DFT results

crystal & symmetry & functional & L* (CIELAB colour) & CIE a* & yellowness (b*) & C* value in CIELAB color space \\
\hline
monoclinic Y2Sc3Si4 & P2_1/c & r2SCAN & 74 & 0.00 & 4 & 4 \\
hexagonal Ti2Ta3Ge3 & P6_3/mcm & r2SCAN & 78 & -5 & 5 & 7 \\